Simulation summary

According to ωB97X-D3(BJ), the transition state of the gas-phase protolysis Ru(EtCp)(dmpd) + HI → Ru(dmpd)I + EtCpH (singlet path; EtCpH: 1-ethylcyclopentadiene, dmpd: 2,4-dimethylpentadienyl) (remark: a structure keeps a stray imaginary mode) has a forming H–C bond length of 1.87 angstrom and a Mayer bond index for the forming H-C bond of 0.12.